Simulation summary

compound	space group	functional	calculated VBM–CBM gap [eV]
VAg2LiS3Se	Cm, no. 8	DFT-HSE06	1.6